Computed values

crystal	symmetry	case	functional	ionisation energy [eV]
monoclinic CoFCl	P2_1/m, monoclinic	atomically thin sheet, 2-layer slab	r²SCAN+rVV10	6.59